Computed values

We ran r²SCAN+SOC on Al2GaW [I4/mmm] and found that its formation energy is -0.03 eV/atom. We ran DFT-r2SCAN on SnHfGe2O8 [Imm2] and found that its formation energy is -2.24 eV/atom. We ran DFT-PBEsol on In4As3Sb [Amm2] and found that its formation energy is -0.14 eV/atom. We ran optB88-vdW on Sc2Ba2O5 [P4/mmm] (remark: doubtful: it includes the strain energy of another functional's geometry) and found that its formation energy is -3.48 eV/atom.